amorphous-phase InGaZnO$_{4}$, O atom (neighbours Ga at 1.81 Å (which has 4 O), Ga at 1.86 Å (4 O), In at 2.23 Å (6 O); 2.62 Å from the defect) at an O vacancy (charge +2; the missing O was bonded to 1 In, 1 Ga and 2 Zn; nearest metals Zn at 1.9 Å, Ga at 2.1 Å, Zn at 2.5 Å, In at 3.0 Å and Ga at 3.1 Å) by r²SCAN ΔSCF (remark: not checked against measurements; a learned potential made the glass; without the cell's charged background, about 0.2 eV higher per unit of positive charge) -> O 1s chemical shift in binding energy, referenced to the average of all O sites in the defect-free film 0.56 eV
amorphous-phase Ga$_{2}$O$_{3}$, O atom (neighbours Ga at 1.87 Å (which has 4 O), Ga at 1.89 Å (5 O), Ga at 1.89 Å (4 O); 3.48 Å from the defect) at an O vacancy holding two H (charge 0; as two H on metals; the missing O was bonded to 3 Ga; nearest metals Ga at 1.6 Å, Ga at 1.8 Å, Ga at 2.7 Å, Ga at 2.8 Å and Ga at 3.4 Å) by HSE06 ΔSCF on r²SCAN geometries (remark: not checked against measurements; a learned potential made the glass) -> O 1s chemical shift in binding energy, referenced to the average of all O sites in the defect-free film 0.97 eV
wurtzite beryllium oxide, hydrogen-hydrogen pair (H$_{\mathrm{i}}$–H$_{\mathrm{i}}$), charge 0, atom: O with 4 Be at 1.61 to 1.72 Å, 1.8 Å from the defect by r²SCAN ΔSCF (remark: such values missed their lab check) -> O 1s BE shift vs. pristine crystal -0.28 eV, initial-state O 1s binding-energy shift with respect to the pristine crystal -0.16 eV, final-state term of the O 1s CLS (referenced to the defect-free bulk) -0.12 eV
amorphous In-Ga-Zn-O (In:Ga:Zn = 1:3:2), O atom (neighbours Ga at 1.86 Å (which has 4 O), Ga at 1.88 Å (4 O), Ga at 1.88 Å (4 O); 2.98 Å from the defect) at an O vacancy holding one H (charge +1; as H on metal; the missing O was bonded to 1 In, 1 Ga and 1 Zn; nearest metals Zn at 1.8 Å, In at 2.2 Å, Ga at 2.7 Å, Zn at 3.3 Å and Zn at 3.7 Å) by LAK ΔSCF on r²SCAN geometries (remark: not checked against measurements; a learned potential made the glass; without the cell's charged background, about 0.2 eV higher per unit of positive charge) -> O 1s chemical shift in binding energy, referenced to the average of all O sites in the defect-free film 1.15 eV
amorphous In-Ga-Zn-O (In:Ga:Zn = 4:2:3), O atom (neighbours Ga at 1.81 Å (which has 4 O), Zn at 2.03 Å (4 O), In at 2.04 Å (6 O); 2.33 Å from the defect) at interstitial H (charge -1; as H on metal; nearest metals Zn at 1.6 Å, Zn at 2.0 Å, Ga at 2.5 Å, In at 3.2 Å and In at 3.2 Å) by HSE06 ΔSCF on r²SCAN geometries (remark: not checked against measurements; a learned potential made the glass; usually not the lowest form at this charge; without the cell's charged background, about 0.2 eV higher per unit of positive charge) -> O 1s chemical shift in binding energy, referenced to the average of all O sites in the defect-free film -0.31 eV
amorphous In-Ga-Zn-O (In:Ga:Zn = 4:1:1), O atom (of those within 4 Å) whose 1s level changes most at an O vacancy (charge 0) by LAK ΔSCF on r²SCAN geometries (remark: not checked against measurements; a learned potential made the glass; some sites may ionize in a larger cell; some sites aren't minima in HSE06; some sites include a lasting rearrangement of the glass) -> average O 1s chemical shift from the mean oxygen binding energy in the defect-free film (12 sites) 0.09 eV, O 1s BE shift vs. the defect-free film's O mean (lowest of 12 sites) -0.82 eV, O 1s chemical shift with respect to the average O 1s binding energy in the defect-free film, highest of 12 sites 0.82 eV, 1-sigma scatter of the oxygen 1s core-electron binding energy shift (ΔCEBE) across 12 sites 0.42 eV
amorphous La2O3 on amorphous HfO2, O atom (bonded to 2 Hf at 2.08 Å and 1 La at 2.57 Å; 0.3 Å into the amorphous La2O3 from the interface) in a stack by r²SCAN ΔSCF on HSE06 geometries (remark: atoms' shifts narrowly missed their lab check; one small model of the interface) -> O 1s core-level shift with respect to the mean binding energy in the a-La$_{2}$O$_{3}$ interior 0.97 eV
Hf$_{0.5}$Zr$_{0.5}$O$_{2}$/SiO$_{2}$ gate stack on Si(001), O atom (bonded to 1 Zr at 2.08 Å and 2 Hf at 2.12 to 2.16 Å; 4.4 Å into the amorphous Hf0.5Zr0.5O2 from the SiO2/Hf0.5Zr0.5O2 interface nearest the channel's upper face) in a stack by PBEsol ΔSCF on HSE06 geometries (remark: atoms' shifts narrowly missed their lab check; one small model of the interface; a final state kept from drawing electrons into an empty level; includes this model's interface dipole) -> ΔBE(O 1s) vs. the interior mean of the a-SiO$_{2}$ on the channel's top surface -1.69 eV, O 1s binding energy shift due to initial-state effects, relative to the line averaged over the interior of the amorphous SiO$_{2}$ film on the channel's upper side -0.24 eV, final-state contribution to the O 1s core-level shift relative to the mean line inside the amorphous SiO$_{2}$ on the upper face of the channel -1.45 eV
m-zirconia, cadmium substitutional on zirconium (Cd$_{\mathrm{Zr}}$), charge 0, atom: O with 1 O at 1.48 Å and 3 Zr at 2.23 to 2.29 Å, 4.5 Å from the defect by PBEsol ΔSCF on r²SCAN geometries (remark: such values missed their lab check; less sure, as charge may have moved towards the hole) -> oxygen 1s core-electron binding energy minus its value at the same site in the defect-free lattice 2.87 eV, O 1s core-level binding energy shift relative to the average over O sites in the perfect crystal 2.65 eV
amorphous HfO2 on amorphous SiO2, O atom (bonded to 1 Si at 1.62 Å and 2 Hf at 2.20 to 2.22 Å; 2.5 Å from the defect's centre; 0.2 Å into the amorphous HfO2 from the interface) at an O vacancy with added F (charge -1; 1.6 Å into the amorphous HfO2 from the interface) in a stack by HSE06 ΔSCF (remark: atoms' shifts narrowly missed their lab check; one small model of the interface; includes a wider rearrangement of the stack; atoms move off their sites) -> change in the same atom's O 1s binding energy on introducing the defect -2.00 eV
rutile germanium dioxide, gallium substitutional on germanium (Ga$_{\mathrm{Ge}}$), charge -1, atom: O with 2 Ge at 1.85 Å and 1 Ga at 1.94 Å, 1.9 Å from the defect by HSE06 ΔSCF on r²SCAN geometries (remark: such values missed their lab check) -> O 1s BE shift vs. pristine crystal -0.78 eV
clean (110) surface of tungsten, O atom (bonded to 3 W of the surface) of reacted NO (split into N (on W) and O (on W)), 0.88 nm⁻² coverage by r²SCAN ΔSCF on r²SCAN+rVV10 geometries (remark: not checked against measurements; other products may be lower) -> ΔE$_{B}$(O 1s) relative to O bound to 2 H in H$_{2}$O(g), with the adsorbate-free work function φ added to the Fermi-referenced E$_{B}$ -4.42 eV, initial-state O 1s binding energy shift (vs. O bound to 2 H in gaseous H$_{2}$O, work function of the adsorbate-free surface added) 1.50 eV, relaxation contribution to the O 1s chemical shift relative to O bonded to 2 H in the free H$_{2}$O molecule, after addition of the adsorbate-free substrate's work function -5.92 eV
amorphous HfO2 on amorphous In3GaZn2O8, O atom (bonded to 2 Hf at 2.01 to 2.04 Å and 1 Zn at 2.08 Å; 4.9 Å from the defect's centre; 1.4 Å into the amorphous HfO2 from the interface) at an O vacancy (charge 0; 4.4 Å into the amorphous HfO2 from the interface) in a stack by HSE06 ΔSCF (remark: atoms' shifts narrowly missed their lab check; one small model of the interface) -> change in the same atom's O 1s binding energy on introducing the defect 0.01 eV
amorphous Al$_{2}$O$_{3}$ on an amorphous InGaZn$_{4}$O$_{7}$ substrate, O atom (bonded to 2 Al at 1.77 to 1.90 Å and 1 Ga at 1.86 Å; 0.4 Å into the amorphous Al2O3 from the interface) in a stack by HSE06 ΔSCF (remark: atoms' shifts narrowly missed their lab check; one small model of the interface; includes this model's interface dipole) -> O 1s core-level shift with respect to the mean binding energy in the a-InGaZn$_{4}$O$_{7}$ interior 1.23 eV
SiO$_{2}$/4H-SiC stack with (0001) and (000-1) interfaces, O atom (bonded to 2 Si at 1.62 to 1.63 Å with an angle of 147°; 3.2 Å from the defect's centre; 3.8 Å into the amorphous SiO2 from the interface at the Si face (0001) of 4H-SiC) at a Si dangling bond (backed by three O) (charge 0; spin moment 1 μB; 4.6 Å into the amorphous SiO2 from the interface at the Si face (0001) of 4H-SiC) in a stack by PBEsol ΔSCF on HSE06 geometries (remark: atoms' shifts narrowly missed their lab check; one small model of the interface; the mean of any spin-split line) -> change in the same atom's O 1s binding energy on introducing the defect -0.01 eV
amorphous SiO2 on rutile SnO2(101), O atom (bonded to 3 Sn at 2.05 to 2.06 Å; 5.7 Å into the rutile SnO2 from the interface) in a stack by PBEsol ΔSCF on HSE06 geometries (remark: atoms' shifts narrowly missed their lab check; one small model of the interface) -> core-level O 1s binding-energy shift (relative to the mean line inside the rutile SnO2) 0.11 eV, initial-state part of the O 1s shift (relative to the mean line inside the rutile SnO2) 0.10 eV, final-state (screening) part of the O 1s shift (relative to the mean line inside the rutile SnO2) 0.01 eV